DFT results

amorphous In-Zn oxide (In:Zn = 1:1), O atom (bonded to 3 In and 1 Zn; 2.73 Å from the defect) at an O vacancy holding one H (charge -1; as H on metal; the missing O was bonded to 4 In; nearest metals In at 1.9 Å, In at 2.1 Å, In at 2.3 Å, In at 2.6 Å and Zn at 3.1 Å) | r²SCAN (remark: not checked against measurements; a learned potential made the glass; it may ionize in a larger cell; metals trap two of the electrons, and in HSE06 such forms are almost never as stable as charge +1; without the cell's charged background, about 0.2 eV higher per unit of positive charge; with the core hole its sign may differ) | initial-state O 1s core-level binding energy shift relative to the O average in the defect-free film: -0.12 eV | initial-state contribution to the O 1s binding energy shift, referenced to the same atom with no defect present: -0.41 eV
hydroxylated α-Al2O3(0001), with 15.3 bridging OH per nm², Cl atom (bonded to Zr; accepting an H bond from O; one of 4 alike) of intact adsorbed ZrCl4, coverage 0.73 per nm² | r2SCAN ΔSCF on r2SCAN+rVV10 geometries (remark: not checked against measurements) | Cl 2p3/2 binding energy shift relative to Cl bonded to Zr in gas-phase ZrCl₄: -3.91 eV | initial-state component of the Cl 2p3/2 binding energy shift with respect to Cl bound to Zr in gaseous ZrCl₄: -3.00 eV | final-state component ΔE_final of the Cl 2p3/2 shift from Cl bonded to Zr in ZrCl₄ gas: -0.91 eV
aqueous-phase deprotonation step [RuO(OH)₄] → [RuO₃(OH)(H₂O)]⁻ + H⁺ | ωB97M-V/SMD//B3LYP-D4 with no outer waters and a literature proton hydration energy (remark: this method missed its lab check; the method's mean absolute error on like measurements is 4.1 log units) | acidity constant pK_a at 25 °C: 7.6 | standard Gibbs free energy of reaction at 25 °C: 43.4 kJ mol⁻¹
amorphous InGaZnO_x (In/Ga/Zn molar ratio 1/3/2), Zn atom (bonded to 4 O; 2.91 Å from the defect) at interstitial H (charge -1; as H on metal; nearest metals In at 1.8 Å, Zn at 2.2 Å, Zn at 2.9 Å, Zn at 2.9 Å and Ga at 3.1 Å) | LAK on r2SCAN geometries (remark: such values missed their lab check; a learned potential made the glass; usually not the lowest form at this charge; includes a lasting rearrangement of the glass) | ⁶⁷Zn quadrupole coupling C_Q (eQV_zz/h): 22.5 MHz
one Cs interstitial in carbon-doped oxide (SiCOH) with one in four bridges being CH₂, Fermi level at mid-gap | DD-PBE0 on r2SCAN geometries (remark: not checked against measurements; the glass is a bond-switching model) | equilibrium charge state: 1 e
splitting of chemisorbed CH₃CHCH₂ into adsorbed CH₃CHCH and a hydrogen adatom on Al-terminated RuAl(100) | rev-vdW-DF2 | d(C–H) at the transition state for the bond being cleaved: 1.47 Å | imaginary frequency of the transition state (magnitude, rigid slab): 715 cm^-1 | Bader charge on the adsorbate in the transition state (net): -1.44 e | ΔE_ZPE‡ for the forward reaction: -0.15 eV
cleavage of the Si–O bond in Si(OSiH₃)₂(CH₃)-OSiH₃, a molecular model of low-k organosilicate glass, by aqueous HF, 3 further explicit waters, etchant at 1 mol/L, associative path | ωB97M-V/SMD//B3LYP-D4 (remark: this method missed its lab check) | Gibbs free energy barrier at 25 °C (largest rise from the reactants or any preceding minimum): 71.4 kJ mol⁻¹ | log10 of the Eyring rate constant per bond (s⁻¹) at 25 °C and 1 M etchant: 0.3 | base-10 logarithm of the second-order rate constant per bond in L/(mol·s) from the Eyring equation at 25 °C and infinite dilution: 0.3
near-interface H interstitial in SiO₂/Si(110), 1.5 Å into the Si from interface 1, bonded to 2 Si at charge +1, bonded to 1 Si at charge -1 | r²SCAN (remark: one site in one model; its depth differs with its charge; the same calculation in HSE06 missed its lab check) | effective U for charge state 0: -0.41 eV
amorphous InGaZnO_x (In/Ga/Zn molar ratio 2/1/1), Ga atom (bonded to 4 O; to 5 O without the defect; 2.44 Å from the defect) at an O vacancy (charge 0; the missing O was bonded to 2 In, 1 Ga and 1 Zn; nearest metals Zn at 1.4 Å, In at 2.3 Å, In at 2.4 Å, Ga at 2.4 Å and Zn at 3.5 Å) | r²SCAN (remark: not checked against measurements; a learned potential made the glass; it may ionize in a larger cell; with the core hole its sign may differ) | initial-state Ga 1s core-level binding energy shift relative to the Ga average in the defect-free film: 0.40 eV | initial-state contribution to the Ga 1s binding energy shift, referenced to the same atom with no defect present: 0.37 eV
appearance of I⁺ from gaseous RuI(CO)₂ under electron impact (co-products: Ru(CO)₂ + 2 e⁻) | ωB97M-V//ωB97X-D3(BJ) (remark: not checked against measurements; includes a large, rough spin-orbit shift) | thermodynamic energy threshold E_thr at 0 K: 13.13 eV
amorphous Si₃N₄ surface with 4.3 NH₂ nm⁻² and 4.3 NH nm⁻², MoO2Cl2 adsorbed on a full inhibitor layer of dichlorodimethylsilane (bound by SiMe2Cl2 + H* → SiC2H6Cl* + HCl; 2.6 per nm²), 1.16 nm² cell | transition-state theory on optB88-vdW//r2SCAN+rVV10 (remark: not checked against measurements; one patch of a glass that a learned potential made; the slab has a lower form; with estimated vibrations) | decadic logarithm of the molecular desorption rate constant in s⁻¹ at 250 °C: 11.5
the gas-phase dissociation C2F5I⁻ → CF2I + CF3⁻, parent molecule: pentafluoroiodoethane | ωB97M-V//ωB97X-D3(BJ) (remark: not checked against measurements) | fragmentation energy at 0 K: 3.48 eV
neutral Rb atom interacting with a neutral Pb atom in vacuum, lowest electronic state found, relative to the separate atoms | scalar-relativistic PBE0 (remark: not checked against measurements; lacks spin-orbit coupling, which matters here) | two-body interaction energy at 1.8 Å separation: 14.58 eV | two-body interaction energy at 2 Å separation: 7.325 eV | two-body interaction energy at 2.2 Å separation: 3.614 eV | two-body interaction energy at 2.4 Å separation: 1.491 eV | two-body interaction energy at 2.6 Å separation: 0.120 eV | two-body interaction energy at 2.8 Å separation: -0.649 eV
a-SiO₂ (4.1 Si-CH₃/nm²), etch step (*O)2Si(CH3)2 + HF(g) + H2O(g) → (*O)SiF(CH3)2 + *OH + H2O(g) (HF breaking the Si-O back bond, with H2O as the proton's relay), at the Si that starts bonded to O at 1.64, O at 1.65, C at 1.84 and C at 1.85 Å, whose 1.65 Å bond breaks, 1.45 nm² cell | rev-vdW-DF2//r2SCAN+rVV10 (remark: not checked against measurements; may include the release of crowding strain; one patch of a glass that a learned potential made; one site of one small amorphous model) | energy of the separated products relative to the separated reactants: -0.69 eV | energy of the adsorbed products relative to the separated reactants: -0.83 eV
tetragonal CdZr (space group P4/nmm) | RPBE | unit-cell edge length a: 3.149 Å | unit-cell parameter c: 9.264 Å [experiment: a = 3.124, c = 8.75 Å (B11)]
Si(110) surface with each topmost Si atom bonded to one H atom, etch step (*Si)(*SiH)2SiF + HF(g) + H2O(g) → (*SiH)2SiF2 + *SiH + H2O(g) (HF breaking the Si-Si back bond, with H2O as the proton's relay), 1.25 nm² cell | rev-vdW-DF2//r2SCAN+rVV10 (remark: not checked against measurements) | total adsorption energy of the two co-adsorbed reactants (negative for exothermic adsorption): -0.79 eV | energy of the separated products relative to the separated reactants: -0.89 eV | energy of the adsorbed products relative to the separated reactants: -1.11 eV | E_des of the gaseous product: 0.22 eV
gas-phase reaction CuCp(C2H4) → CuCp + C2H4 | a collision-limit estimate on PBE0-D3(BJ) (remark: not checked against measurements) | log10(k∞,max/s⁻¹) at 200 °C: -2.8 | log10(k∞,max/s⁻¹) at 300 °C: 0.6 | log10(k∞,max/s⁻¹) at 400 °C: 3.1
bare Mo(110), MoOF4 adsorbed on a full inhibitor layer of acetylacetone (enol) (bound by Hacac → C5H7O2* + ½ H2; 3.3 per nm²), less one molecule per cell,, 1.54 nm² cell | transition-state theory on optB88-vdW//r2SCAN+rVV10 (remark: not checked against measurements; its electronic state is in doubt; with estimated vibrations) | activation energy of non-dissociative desorption at 400 °C (Arrhenius): 2.68 eV | decadic logarithm of the molecular desorption rate constant in s⁻¹ at 250 °C: -8.6 | decadic logarithm of the molecular desorption rate constant in s⁻¹ at 400 °C: -2.8 | decadic logarithm of the molecular desorption rate constant in s⁻¹ at 550 °C: 0.8
GaN, cobalt at the gallium position, charge -1, spin 3/2, about C3v symmetry, nucleus: Ga with 4 N at 1.91 to 1.97 Å, 3.17 Å from the atom with the most spin, mean of 3 alike | r2SCAN on HSE06 geometries (remark: the isotropic part lacks core polarization; in a test radical the isotropic part was over 25% off the all-electron value) | Fermi contact term for ⁶⁹Ga: 3.72 MHz | dipolar hyperfine coupling T(⁶⁹Ga) (A∥ = A_iso + 2T): 0.64 MHz
splitting of chemisorbed (CH₃)₃CNH into adsorbed (CH₃)₃CN and a hydrogen adatom on Si-terminated TaSi₂(101̄2) | harmonic transition-state theory on optB88-vdW//rev-vdW-DF2 (remark: the same calculation in rev-vdW-DF2 missed its lab check on barriers) | log10 of the forward rate constant in s⁻¹ at 200 °C: 2.6 | log10 of the forward rate constant in s⁻¹ at 300 °C: 4.5 | log10 of the forward rate constant in s⁻¹ at 400 °C: 5.8 | log10 of the reverse rate coefficient in s⁻¹ per surface site at 300 °C, for unit coverages of the reacting species: 4.0
HF(a) → F(a) + H(a) dissociation step on the Rh(211) facet | harmonic transition-state theory on optB88-vdW//rev-vdW-DF2 (remark: the same calculation in rev-vdW-DF2 missed its lab check on barriers) | log10 of the forward rate constant in s⁻¹ at 200 °C: 9.4 | log10 of the forward rate constant in s⁻¹ at 300 °C: 9.9 | log10 of the forward rate constant in s⁻¹ at 400 °C: 10.3 | log10 of the reverse rate coefficient in s⁻¹ per surface site at 300 °C, for unit coverages of the reacting species: 4.7 | log10 of the reactive sticking coefficient at 300 °C: -1.2
splitting of chemisorbed CH₂CH into adsorbed CH₂C and a hydrogen adatom on Si-terminated Mo₃Si(110) | rev-vdW-DF2 (remark: not checked against measurements) | ΔrE for separately adsorbed species: 0.28 eV
surface reaction AlH₂Cl_ads → AlH₂_ads + Cl_ads on single-crystal W(110) | harmonic transition-state theory on rev-vdW-DF2 (remark: this method missed its lab check on barriers; the barrier may be far too high, as the path may not begin at the reactant's lowest pose) | log10 of the forward rate constant in s⁻¹ at 200 °C: 5.8 | log10 of the forward rate constant in s⁻¹ at 300 °C: 7.0 | log10 of the forward rate constant in s⁻¹ at 400 °C: 7.8 | log10 of the reverse rate coefficient in s⁻¹ per surface site at 300 °C, for unit coverages of the reacting species: 7.4 | log10 of the reactive sticking coefficient at 300 °C: 0.0
gaseous CN⁺, triplet, cation of: cyano radical | r2SCAN-D4//ωB97X-D3(BJ) (remark: the singlet is spin-contaminated, so the true gap is probably about twice this) | ΔE_elec(singlet − triplet): 0.27 eV
oxygen vacancy in amorphous mixed Ga–Zn oxide, metal ratio Ga:Zn = 1:5, 150-atom sample no. 2 | DD-PBE0 + transition-state theory with r2SCAN prefactors (remark: a learned potential made the glass; not checked against measurements) | lg(D / cm² s⁻¹) at 100 °C, Fermi level at EC, with trapping at charge 0: -41.5 | lg(D / cm² s⁻¹) at 200 °C, Fermi level at EC, with trapping at charge 0: -33.0 | lg(D / cm² s⁻¹) at 300 °C, Fermi level at EC, with trapping at charge 0: -27.4 | lg(D / cm² s⁻¹) at 400 °C, Fermi level at EC, with trapping at charge 0: -23.4
the gas-phase dissociative ionization e⁻ + C3F6 → CF3CCF2⁺ (rearranged) + F + 2 e⁻, parent molecule: hexafluoropropene | CCSD(T)//ωB97X-D3(BJ) | thermodynamic energy threshold E_thr at 0 K: 12.96 eV
A-La₂O₃, silicon at the oxygen position, on the 2d site with 4 La + 3 O neighbours at a mean 2.60 Å | DD-RSH-CAM (remark: r2SCAN misplaces the host's 4f levels; an unsure finite-size correction; a charge may not be stable; the host's gap may be too wide) | transition level ε(+6/+5) measured from the VBM: 3.85 eV | transition level ε(+6/+5) measured down from the CBM: 2.43 eV
otherwise H-passivated Si(001)-2×1 surface, reaction SiH3CH3(g) → SiH3* + CH3* (dissociative adsorption) at the two atoms of one dimer (bare Ge and bare Ge), 2.36 nm² cell | ωB97M-V//r2SCAN+rVV10 (remark: r2SCAN+rVV10 missed its lab check on barriers) | Ea (relative to the adsorbed state): 1.54 eV | energy of the transition state above the separated reactants: 0.97 eV | activation energy of the reverse reaction: 2.82 eV | maximum uphill energy along the reaction pathway, from any state to any later one: 1.54 eV
bare Cu(110) following iodine adsorption, 2.8 × 10¹⁴ cm⁻² I added, 0.72 nm² cell | r2SCAN+rVV10 (remark: from a provisional projection) | arithmetic mean of the I-Cu ICOHP over added I atoms bonded to 4 Cu: -0.82 eV | ICOBI_avg (I–Cu) for added I with 4 I–Cu bonds: 0.14
the gas-phase reaction CuCl(OH2) → CuCl + H2O | r2SCAN-D4//PBE0-D3(BJ) (remark: this method missed its lab check) | bond-breaking enthalpy at 298 K: 130.9 kJ mol⁻¹
orthorhombic TiSi₂ (space group Cmcm), random substitution of titanium by silicon, 6.1 per 100 lattice sites, or 18% of the Ti sites | GGA-PBEsol (remark: many defects may have changed form on relaxing) | typical spacing from one titanium atom to the closest other titanium atom: 3.29 Å | typical separation of Ti from its nearest Si neighbour: 2.56 Å | typical spacing from one silicon atom to the closest other silicon atom: 2.42 Å
tetragonal SnPd₅P (space group P4/mmm), r2SCAN structure | HSE06 + Boltzmann transport with a constant relaxation time (remark: the same calculation in r2SCAN missed its lab check on Hall coefficients for a constant mean free path; the mean Hall coefficient's sign depends on the scattering that is assumed) | low-field Hall coefficient R0 for H ∥ a at T = 295 K: 1.81 ×10⁻¹⁰ m³/C | ordinary weak-field Hall coefficient at 295 K with the field along the c axis (negative for electron-like carriers): -1.06 ×10⁻¹⁰ m³/C | direction-averaged ordinary low-field Hall coefficient RH at 295 K (negative for electrons): 0.854 ×10⁻¹⁰ m³/C